Task: estimate the MACE-MPA-0+D3(BJ) (machine-learned potential) result for ordered ZnSnSb1.5P0.5 (P1).
Answer: alloy formation enthalpy from the I-42d parent compounds ZnSnSb2 and ZnSnP2 18.17 meV atom⁻¹